## Bi2S2Se, I-for-Se substitution in a sheet, site fraction 1/7
rMS-RPBEl results
vacuum work function: 4.59 eV

## NaCrSe2 (sodium chromium selenide) in R3m, (11-20) slab, d_slab = 5.6 Å
HSE06 results
remark: doubtful
vacuum work function: 4.60 eV

## TaMo2Si6 (tantalum molybdenum silicide) in C2/m, (110) slab, d_slab = 8.5 Å
BEEF-vdW results
vacuum work function: 4.90 eV

## CuGe3As4 in Pmn21, (010) surface, 13.3 Å film
LDA results
vacuum work function: 4.79 eV

## LaZnSi in P63/mmc, (11-20) surface, 4.2 Å film
BLYP results
vacuum work function: 2.39 eV

## intermetallic BaCaZnIn in F-43m, (110) slab, d_slab = 5.5 Å
PBEsol results
vacuum work function: 2.57 eV

## CoCrAs2 (cobalt chromium arsenide) in Pmn21, (100) slab, d_slab = 3.5 Å
r2SCAN+rVV10 results
vacuum work function: 5.16 eV

## HfTi2Te6 (hafnium titanium telluride), Bi-for-Ti substitution in a sheet, site fraction 1/8
MS1 results
vacuum work function: 4.97 eV

## intermetallic Sc5Ag4Zn in P4/mmm, (101) slab, d_slab = 13.2 Å
HSE06 results
vacuum work function: 3.50 eV

## La3Ni2Ge2 in Immm, (100) surface, 10.6 Å film
r2SCAN results
vacuum work function: 3.13 eV

## intermetallic Pd2Ni in I4/mmm, (001) slab, d_slab = 16.3 Å
PBEsol+SOC results
vacuum work function: 5.14 eV

## NiCu5Al4 in Cm, (010) surface, 8.1 Å film
N12 results
vacuum work function: 4.35 eV

## WCr2, (001) film, about 13 Å thick
r2SCAN+SOC results
remark: doubtful
vacuum work function: 3.81 eV

## Nb2CSe2 in R-3m, two-dimensional (2D) nanosheet, number of layers: 2
MGGAC results
remark: doubtful: the differences between the cells may be largely numerical noise or rounding
vacuum work function: 5.50 eV

## Hf2PtAu in P21/m, (001) surface, 12.6 Å film
r2SCAN results
vacuum work function: 3.07 eV

## intermetallic Ti5Ru6Al in Immm, (001) slab, d_slab = 12.9 Å
r2SCAN results
vacuum work function: 4.58 eV